Si diffusion along the Σ13 (510)[001] symmetric tilt grain boundary in bcc Mo
functional: RPBE
remark: the same calculation in r2SCAN missed its lab check
diffusion barrier of the Si_MoV_Mo pair along [001]: 1.81 eV
diffusion barrier of the Si_MoV_Mo pair along [15̄0]: 3.34 eV
Si interstitial/interstitialcy migration energy, [001] direction: 2.31 eV